In (space group I4/mmm), (101) surface, 12.9 Å film by DFT (PBEsol) -> surface energy γ 0.4 J/m^2 [observed: In (I4/mmm): mean surface energy = 0.674 J/m² (high temperature, near melting point)]
FeC2N2Te2 (space group #12) by DFT (LDA) -> hole effective mass (harmonic mean over directions) 1.827 mₑ
InNi2La2(100) surface (space group #127), film 3.8 angstroms in thickness by DFT (r2SCAN) -> surface energy γ 1.0 J/m^2
InAg(11-20) surface (space group #187), film 4.9 angstroms in thickness by DFT (r2SCAN) -> work function 4.3 eV
NbWS4 (space group Pmma), sheet, 2 layers by PBE+D3(BJ) -> cleaving energy 0.6 J/m^2
Si2C(100) surface (space group #44), film 4.8 angstroms in thickness by Tersoff (force field) -> surface energy γ 1.7 J/m^2
Ba2SnPbO6, (100) film, about 9 Å thick, with Se for the outermost O by DFT (r2SCAN) -> ionization potential 6.5 eV
NiCoFe2(110) surface (space group #123), film 4.1 angstroms in thickness by DFT (PBEsol) (remark: doubtful: the cells may differ in a second way, such as a distortion that only some of them made, so their differences needn't come from the stated change) -> D(E) averaged from about 0.2 eV below to about 0.2 eV above EF 0.792 states/eV per atom, spin polarization near EF -60.18 %, largest on-site spin moment 2.878 Bohr magnetons
NbTa3S7Se (space group #156), neutral Va_S (site 6 of 7), periodic cell with 36 atoms by r2SCAN+D3(BJ) -> D(E) averaged from about 0.4 eV below to about 0.4 eV above EF 0.553 states/eV per atom
In2AlGaSb4 (space group I-4) by PBE+D3(BJ) -> polycrystalline P-wave velocity 3.915 km s⁻¹, speed of sound (shear waves, polycrystal) 2.191 km s⁻¹, Debye temperature (elastic) 228.7 K
NaNCO (space group #160), Mg_Na, 12.5% Mg doping by PW91 -> calculated maximum bandgap in the neighbourhood of the Fermi energy 3.600 eV, calculated HOMO-LUMO gap 0.000 eV
Co2W2CSe(100) surface (space group #31), film 7.6 angstroms in thickness by DFT (PBEsol) -> work function 4.8 eV
Ni3Pd (space group #11) by SevenNet-l3i5 (machine-learned potential) -> heat of formation 0.0 eV/atom
AlAs, (10-10) film, ~14 Å thick by LAK -> ionization potential 5.6 eV
In4S5Se(100) surface (space group #5), film 14.6 angstroms in thickness by vdW-DF-cx -> ionization potential 5.9 eV
Ga2InScO6 (space group #146) by DFT (LDA) -> mixing energy relative to ScIn3O6 and ScGa3O6 in the R3 structure 8.430 meV/atom
HfSeTe, neutral Te_Se in a sheet, periodic cell with 36 atoms by DFT (PBEsol) -> work function 4.8 eV
GeSiN2O(100) surface (space group #4), film 9.6 angstroms in thickness by HSE06@PBE -> ionization potential 7.7 eV
zinc-blende GaAs (space group F-43m) by PET-OMat-S (machine-learned potential) -> polycrystalline shear modulus in the Voigt-Reuss-Hill approximation 38.19 GPa, VRH Young's modulus 94.24 GPa, second-order elastic constant C11 95.04 GPa, second-order elastic constant C12 41.01 GPa, second-order elastic constant C44 48.15 GPa, Hill-averaged Poisson ratio 0.234 [observed: shear modulus = 46.6 GPa, Young's modulus = 116 GPa, C11 = 118.77 GPa (β-ZnS type, single crystal, 298 K), C12 = 53.5 GPa (cubic, single crystal, 298 K), C44 = 59.44 GPa (zincblende, single crystal, 298 K, adiabatic), Poisson's ratio = 0.24]
PNbS4 (space group I-4), (100) surface, 11.3 Å film by DFT (r2SCAN) (remark: doubtful: the cells may differ in a second way, such as a distortion that only some of them made, so their differences needn't come from the stated change) -> calculated smallest valence-to-conduction band gap at the same k-point 1.166 eV
Zn2AsI(11-20) surface (space group #156), film 4.2 angstroms in thickness by HSE06@PBE -> E_vac − E_CBM 2.8 eV
Ni7Si4 (space group #187), Ga_Si (11-fold site), 25% Ga doping by LAK (remark: doubtful: the average over energy may be far from the value at the Fermi level itself, and can even change the other way) -> D(E) averaged from about 0.4 eV below to about 0.4 eV above EF 0.529 states/eV per atom
Ni3PtPd2Co3Fe3 (space group #6) by EAM (force field) -> bulk elastic modulus 158 GPa
NiPdGeSi(010) surface (space group #11), film 5.2 angstroms in thickness by AM05 -> D(E) averaged from about 0.2 eV below to about 0.2 eV above EF 0.651 states/eV per atom